1. initially bare MgO(100), then modified (O replaced by 2 Cl: 5.7 per nm²), recoil ejection of MgCl from the surface, kick along the outward normal to the group MgCl as a whole with ligands that it shared with its neighbours, which has 5 Mg-Cl and 1 Cl-Mg bonds to the surface and whose Mg lies 1.42 Å below the highest atom, 1.41 nm² cell at 0 K, one trajectory after a recoil of 7.92 eV, the departing fragment being the kicked atoms with any ligands that hung on them, less any that have broken away: r²SCAN molecular dynamics magnetic moment within the departing fragment's atomic spheres (at 10.16 fs) 0.00 μB, magnetic moment within the departing fragment's atomic spheres (at 21.25 fs) 0.00 μB, magnetic moment within the departing fragment's atomic spheres (at 32.84 fs) 0.00 μB, magnetic moment within the departing fragment's atomic spheres (at 43.04 fs) 0.00 μB, magnetic moment within the departing fragment's atomic spheres (at 56.55 fs) 0.00 μB, magnetic moment within the departing fragment's atomic spheres (at 70.92 fs) 0.00 μB
2. amorphous-phase As₂Se₃, reaction As-Se + H2 → As-H + H-Se of one molecule with one As-Se bond, at the TS for cleavage of one typical As–Se bond (length 2.45 Å, As–Se–As angle 85°, As center bound to 3 Se, departing Se to 2 As): r²SCAN+rVV10 (remark: a learned potential made the glass) Bader charge of the attacked As 0.62 e, Bader charge of the leaving Se -0.39 e, Bader charge of the molecule's attacking H -0.21 e, Bader charge of the transferred H 0.13 e
3. monoclinic hafnium oxide (P2₁/c), Lu–Nb defect pair (Lu_{Hf}–Nb_{Hf}), charge -1, spin 1/2, about C1 symmetry, nucleus: O with 1 Nb at 2.02 Å and 2 Hf at 2.07 to 2.12 Å, 2.02 Å from the atom with the most spin: HSE06 (remark: the sign means little, as η is near 1) quadrupole coupling eQVzz/h of ¹⁷O -1.55 MHz, field-gradient asymmetry η 0.94
4. scission of the Si-N bond of Si(NH₂)₃-NH₂ (a Si3N4 model cluster) by HF₂⁻ in aqueous solution, no further explicit solvent waters, etchant at 1 M, associative pathway: r²SCAN-D4/SMD//B3LYP-D4 (remark: this method missed its lab check; the change with temperature is unreliable; with so few waters the barrier may be far off; ωB97M-V's Si-N barriers are far below those from measured etch rates) log10 of the Eyring rate per bond in s⁻¹ (80 °C, 1 mol/L of etchant) 2.0
5. gas-phase dipolar dissociation e⁻ + Cr(C₆H₆) → C₆H₆⁺ + Cr⁻ + e⁻: ωB97M-V//ωB97X-D3(BJ) (remark: not checked against measurements) thermochemical threshold energy at 0 K 8.57 eV
6. Br substituting for one Si atom at a depth of 5.0 Å in Si/Ti-terminated TiSi(210), axis convention b < c < a: RPBE on rescaled rev-vdW-DF2 geometries (remark: the same calculation in rev-vdW-DF2 missed its lab check on pure metals) substitution energy (Br taken from gaseous HBr minus ½ H2, Si returned to solid Si) 3.62 eV
7. diamond cubic Si (Fd-3m), Se on Si's site next to interstitial Ni, net spin 0 μB at charge +2 and 1 μB at charge +1: HSE06 (remark: such values missed their lab check) emission width at 0 K (electron capture at charge +2) 0.07 eV, emission width at 0 K (hole capture at charge +1) 0.07 eV
8. amorphous In-Ga-Zn-O (In:Ga:Zn = 1:4:1), O atom (bonded to 1 In, 1 Ga and 1 Zn; 3.25 Å from the defect) at an O vacancy (charge 0; the missing O was bonded to 1 In, 1 Ga and 2 Zn; nearest metals Zn at 1.7 Å, In at 1.7 Å, Zn at 1.8 Å, Ga at 2.4 Å and Ga at 3.6 Å): r2SCAN (remark: not checked against measurements; a learned potential made the glass; with the core hole its sign may differ) initial-state O 1s binding-energy shift (relative to its element's mean in the defect-free film) -0.46 eV, initial-state O 1s binding-energy shift (relative to the same atom without the defect) -0.12 eV
9. AuSn (P6₃/mmc), NiAs-type phase, under pure shear stress on (0001) along [1-100]: r2SCAN distance between the Au-Sn neighbours that the load stretches most (at 0% shear strain) 2.880 Å, distance between the Au-Sn neighbours that the load stretches most (at 1.4% shear strain) 2.897 Å, distance between the Au-Sn neighbours that the load stretches most (at 3.5% shear strain) 2.925 Å, distance between the Au-Sn neighbours that the load stretches most (at 7% shear strain) 2.983 Å, distance between the Au-Sn neighbours that the load stretches most (at 10.5% shear strain) 3.059 Å, distance between the Au-Sn neighbours that the load stretches most (at 12.2% shear strain) 3.107 Å
10. hydroxylated (001) face of anatase-phase TiO₂ bearing 4.7 terminal OH groups per square nanometer, C atom (in C3H6O; bonded to O and 2 C, and to O of the surface) of reacted acetone (turned into C3H7O2 (with OH from the slab, on Ti)), coverage = 0.78/nm2: r²SCAN ΔSCF on r²SCAN+rVV10 geometries (remark: the real surface's full reconstruction is left out; other products may be lower) core-level C 1s binding energy (from the vacuum level of the adsorbate-free surface, calibrated to one measured line) 293.48 eV
11. α-alumina, Ca–Zr defect pair (Ca_{Al}–Zr_{Al}), most favourable atomic arrangement for each defect charge: r2SCAN (remark: the supercell may bias an open shell's anisotropy; not checked against measurements) slope of the formation energy with tensile biaxial strain in the (001) plane (charge +1, Fermi level at the valence band top) -591 meV/%, slope of the formation energy with tensile strain under uniaxial stress along [100] (charge +1, Fermi level at the valence band top, minimum over orientations) -233 meV/%, slope of the formation energy with tensile strain under uniaxial stress along [100] (charge +1, Fermi level at the valence band top, maximum over orientations) -192 meV/%
12. (101) face of alpha-cristobalite SiO₂ carrying 4.9 hydroxyls per square nanometre as single silanols, F atom (in a molecule with no bond to the surface; bonded to I; F-I 1.83 Å) of intact adsorbed IF5, coverage = 0.61/nm2: r²SCAN on r²SCAN+rVV10 geometries Bader charge of F (ground state) -0.58 e
13. gaseous La(OAc)3⁺, doublet, rearranged, cation of: tris(acetato)lanthanum: ωB97X-D3(BJ) zero-point energy 4.123 eV
14. gaseous PtMe3(NH2), name: amidotrimethylplatinum: G0W0@ωB97X-D3(BJ)//ωB97X-D3(BJ) (remark: not checked against measurements) binding energy of occupied level 13 (counted from the highest, with levels of like energy grouped) 15.9 eV, binding energy of occupied level 14 (counted from the highest, with levels of like energy grouped) 21.4 eV, binding energy of occupied level 15 (counted from the highest, with levels of like energy grouped) 22.0 eV, binding energy of occupied level 16 (counted from the highest, with levels of like energy grouped) 22.6 eV, binding energy of occupied level 17 (counted from the highest, with levels of like energy grouped) 25.2 eV
15. acetic acid adsorbed on bare zinc-blende ZnS(110), not dissociated, surface concentration 0.82E14 cm-2: HSE06-D3//r²SCAN+rVV10 (remark: the same calculation in r2SCAN+rVV10 missed its lab check) adsorption energy (negative if bound) -1.06 eV
16. perovskite SrTiO3 with 1 Bi for Sr and 1 Sc for Ti in 8 formula units, one quasi-random cell, stress-free: HSE06 on r²SCAN+rVV10 geometries (remark: not checked against measurements) energy relative to 0.875 perovskite SrTiO3 + 0.125 perovskite BiScO3 54.7 meV per formula unit
17. wurtzite ZnO (P63mc), N on O's site next to S on O's site, charge 0, spin 1/2, about Cs symmetry, nucleus: Zn with 3 O at 1.96 to 1.99 Å and 1 N at 1.97 Å, 1.97 Å from the atom with the most spin, mean of 2 alike: HSE06 (remark: the isotropic part lacks core polarization) principal ⁶⁷Zn hyperfine value (smallest in size) 4.11 MHz, principal ⁶⁷Zn hyperfine value (middle in size) -7.80 MHz, principal ⁶⁷Zn hyperfine value (largest in size) -10.8 MHz
18. 4H-silicon carbide, pair made of a Sc-on-Si substitution and a vanadium-on-Si substitution, 4H polytype, charge -1, spin 1/2, on the quasi-cubic site of Si and the quasi-cubic site of Si, about C1 symmetry, nucleus: Sc with 4 C at 2.10 to 2.14 Å, part of the defect, 3.09 Å from the atom with the most spin: PBEsol on HSE06 geometries net spin on the atom (in its Voronoi cell) -0.001 electrons
19. amorphous Ga-Zn-O with Ga:Zn = 1:2, Zn atom (with a share of the trapped electrons; neighbours O at 2.03 and 2.05 Å; nearest metal Zn at 2.64 Å; 2.63 Å from the defect) at interstitial H (charge -1; as a hydroxyl; nearest metals Zn at 2.4 Å, Zn at 2.6 Å, Zn at 2.6 Å, Zn at 2.6 Å and Zn at 2.7 Å): r²SCAN ΔSCF (remark: not checked against measurements; a learned potential made the glass; metals trap two of the electrons, and in HSE06 such forms are almost never as stable as charge +1; includes a lasting rearrangement of the glass; without the cell's charged background, about 0.2 eV higher per unit of positive charge) core-level Zn 2p binding-energy shift (relative to its element's mean in the defect-free film) 0.33 eV
20. reaction of HF with the tin silicate model compound SnF₃-OSi(OH)₃ to break the Sn–O bond under aqueous conditions, pathway with the entering group first bound to the metal, at 1 M etchant with 3 more explicit waters: ωB97M-V/SMD//B3LYP-D4 (remark: this method missed its lab check; the metal has fewer neighbors than in many solids, so may react far more easily than its film; the metal may hold too few waters; ωB97M-V's barriers on metals are below measured ones; forms with a further bridge, which can be much lower, were left out) Gibbs energy barrier at 25 °C (largest rise from the reactants or any minimum reached first) 50.8 kJ/mol, log10 of the Eyring rate per bond in s⁻¹ (25 °C, 1 mol/L of etchant) 3.9
21. fluorinated (110) face of rutile-phase SnO₂ carrying 9.3 fluorine atoms per square nanometer, reaction Sn* + 4 F* + Ga(NMe2)3(g) → Sn vacancy + SnF3(NMe2)(g) + GaF(NMe2)2(g) at a top Sn atom (originally bonded to 5 O and 1 F), periodic surface cell, 1.29 nm² in area: rev-vdW-DF2//r²SCAN+rVV10 (remark: r2SCAN+rVV10 missed its lab check on which materials etch; sensitive to the slab's thickness) overall reaction energy per atom removed 4.25 eV
22. the reaction Al(N(CH3)2)2(Cp)* → Al(N(CH3)2)2* + (Cp)* on Al/Ir-terminated IrAl(110): optB88-vdW//rev-vdW-DF2 (remark: the same calculation in rev-vdW-DF2 missed its lab check; an adsorbate's ring lies on the surface, and has nearly left its metal; the barrier may be too low, as DFT didn't follow the whole path) activation barrier from the adsorbed reactant 0.44 eV
23. amorphous Ga-Zn oxide (Ga:Zn = 5:1), O atom (bonded to 3 Ga; 3.35 Å from the defect) at an O vacancy (charge 0; the missing O was bonded to 3 Ga; nearest metals Ga at 1.5 Å, Ga at 1.7 Å, Ga at 2.4 Å, Ga at 3.1 Å and Ga at 3.4 Å): r2SCAN (remark: not checked against measurements; a learned potential made the glass; with the core hole its sign may differ) initial-state O 1s binding-energy shift (relative to its element's mean in the defect-free film) 0.49 eV, initial-state O 1s binding-energy shift (relative to the same atom without the defect) -0.28 eV
24. clean Mo(110) surface, N atom (bonded to 2 H and C, and to Mo of the surface; donating an H bond to O) of intact adsorbed (3-aminopropyl)triethoxysilane, coverage = 0.65/nm2: r²SCAN ΔSCF on r²SCAN+rVV10 geometries (remark: its lab check passed, but had no case like this) core-level N 1s binding energy (from the Fermi level, calibrated to one measured line) 400.15 eV
25. amorphous In-Zn-O with In:Zn = 1:5, O atom (neighbours Zn at 1.98 Å (which has 4 O), Zn at 1.98 Å (4 O), In at 2.18 Å (6 O), In at 2.18 Å (6 O)), no defects, quench #3: LAK ΔSCF on r²SCAN geometries (remark: not checked against measurements; a learned potential made the glass) core-level O 1s binding-energy shift (relative to its element's mean in the defect-free film) 0.03 eV
26. c-indium oxide, N–vacancy defect pair (N_{O}–Vac_{In}), charge state 0, S = 1, In site with 6 O neighbors at 2.19 Å on average, approximate C1 symmetry: DD-PBE0 on HSE06 geometries net spin on all the In atoms 0.08 electrons, net spin on all the N atoms 1.20 electrons, net spin on all the O atoms 0.71 electrons
27. (2×2)-O/Ru(0001), 0.25 ML in hcp hollow sites, band of the scissor of CH2 bonded to C and Zn (one mode per cell) at the reacting site after the step ZnEt2 → ZnEt* + Et*, computational cell 1.0 nm² in area: r²SCAN+rVV10 (remark: not checked against measurements; the product may have lower forms) infrared intensity (per cell, field normal to the surface) 0.6 km/mol
28. gas-phase dissociative ionization e⁻ + PH2(SMe) → PH2 + SMe⁺ (rearranged) + 2 e⁻: r²SCAN-D4//ωB97X-D3(BJ) (remark: not checked against measurements) thermochemical threshold energy at 0 K 10.57 eV
29. Gd-substituted Pbca HfO₂ (antipolar orthorhombic), Gd/(all cations) = 12.5%, compensating O vacancy site fraction = 3.12%, film constrained in plane to the (111) net of the polar phase, biaxially strained by 0%, own lowest-energy orientation, alloy modeled by one Hf₂₈Gd₄O₆₂ SQS: HSE06 on r²SCAN+rVV10 geometries (remark: not checked against measurements; 4f levels left out) highest filled level relative to the polar Pca21 film's (aligned at the anions) -0.06 eV, lowest empty level relative to the polar Pca21 film's (aligned at the anions) 0.00 eV
30. Rh₂Si (Pnma), Co₂Si prototype, b < a < c setting, pure shear stress on (010) along [100], other strains free to relax: r2SCAN strain energy (at 15.8% shear strain) 113.7 meV/atom, strain energy (at 17.5% shear strain) 131.6 meV/atom
31. ZnF₂(110) carrying one additional ZnF₂ formula unit, ligand transfer F* + AlCl(CH3)2 → Cl* + AlF(CH3)2, which hands Cl to the added Zn atom (originally bonded to 5 F), periodic surface cell, 1.65 nm² in area: ωB97M-V//r²SCAN+rVV10 (remark: not checked against measurements) adsorption energy before reaction (negative if bound) -2.37 eV, reaction energy (from the separated reactants to the adsorbed products, before desorption) -2.42 eV, reaction energy (from the separated reactants to the separated products, in the surface's lowest form found) -0.64 eV
32. monoclinic zirconia, F–Nb defect pair (F_{O}–Nb_{Zr}), charge +1, spin 1/2, on the O site with 3 Zr at a mean 2.09 Å, about C1 symmetry, nucleus: Zr with 7 O at 2.05 to 2.29 Å, 3.37 Å from the atom with the most spin: HSE06 (remark: hardly checked against measurements for such a metal; the isotropic part is numerically unsure by about 3 MHz; the isotropic part lacks core polarization) principal ⁹¹Zr hyperfine value (smallest in size) -6.13 MHz, principal ⁹¹Zr hyperfine value (middle in size) -6.56 MHz, principal ⁹¹Zr hyperfine value (largest in size) -8.20 MHz